First-principles data

Ta on B's site in BN (space group F-43m) (charge +2, no free-carrier scattering, 1e20 defects/cm³) was studied in PBEsol (partly with r²SCAN force constants) + T-matrix and Boltzmann transport (remark: the same calculation in r2SCAN missed its lab check on dopants that give free carriers; the defect's scattering is probably a little low; from a small supercell, whose images affect the defect strongly), where its lattice thermal conductivity κL at 300 K including only the force-constant perturbation of the defect equals 320 W/m-K. Within PBEsol + Boltzmann transport with a constant relaxation time, V3B2 (space group P4/mbm, #127) (DFT-r2SCAN optimised crystal structure) (remark: the same calculation in r2SCAN missed its lab check on Hall coefficients for a constant mean free path) is found to have an initial slope dρ_H/dB of the ordinary Hall resistivity for B ∥ a at 295 K (negative if electron-like) of 1.84 ×10⁻¹⁰ m³/C, a low-field ordinary RH (295 K, H ∥ c) of 2.47 ×10⁻¹⁰ m³/C and a 295 K ordinary Hall coeff. (low field, avg. over directions, − for electrons, + for holes) of 2.05 ×10⁻¹⁰ m³/C. Within rev-vdW-DF2, the dissociation of adsorbed Ir(C2H4) into adsorbed Ir and adsorbed C2H4 on the Ir(111) surface at an initial iodine coverage of 3.9 atoms/nm² (simulation cell of 1.03 nm² in the surface plane) (remark: this method missed its lab check on clean surfaces' barriers; the clean surface was searched harder than the layer; DFT didn't follow the whole path) is found to have a ΔEa,app (covered − clean), with gas-phase reference states of 0.21 eV. Al(CH3CH(CH2)CH3)3 adsorbed on Al-terminated γ-TiAl(110) was studied in detailed balance with unit sticking on rev-vdW-DF2 (remark: this method missed its lab check on binding energies; some starts fell apart, so it may be short-lived), where its log₁₀ of the desorption rate coefficient in s⁻¹ at 200 °C equals 8.4, its log₁₀ of the desorption rate coefficient in s⁻¹ at 300 °C equals 10.3 and its log₁₀ of the desorption rate coefficient in s⁻¹ at 400 °C equals 11.6. the gas-phase dissociative ionization e⁻ + BH2(vinyl) → BH(vinyl) + H⁺ + 2 e⁻ was studied in B2GP-PLYP-D3(BJ)//ωB97X-D3(BJ) (remark: not checked against measurements), where its minimum energy thermochemically required for the reaction at 0 K equals 17.94 eV. Sr-doped polar orthorhombic ZrO2 (Pca2₁) with Sr on 3.12% of cation sites and charge-compensating vacancies on 1.56% of O sites (σ = 0, single SQS configuration, Zr31SrO63) was studied in r²SCAN+rVV10, where its cell volume normalised by the number of cation sites equals 34.15 Å3 and its mean polar shift of the anions from ideal fluorite positions equals 0.282 angstrom. An N atom (in C6H18N3Si; bonded to 2 C and Si, and to Zn of the surface) of reacted SiH(NMe2)3 (split into C6H18N3Si (on O and Zn) and H (on Ga)) on bare a-InGaZnO4 surface (coverage 0.86 × 10¹⁴ cm⁻²) was studied in r²SCAN+rVV10 (remark: one small patch, and a learned potential made the glass; other products may be lower), where its smallest bond length d(N–C) equals 1.48 angstrom, its longest N–C bond equals 1.49 angstrom, its N-Si bond distance equals 1.86 angstrom, its N(adsorbate)-Zn(surface) bond distance equals 2.10 angstrom and its z − z(top heavy atom of the adsorbate-free surface) equals 0.5 angstrom. Within harmonic transition-state theory on RPBE//rev-vdW-DF2, the reaction H2O* + F* → HF* + OH* on Mo(111) is found to have a log10 of the reverse rate constant in s⁻¹ at 300 °C, per site at unit coverages of 11.2.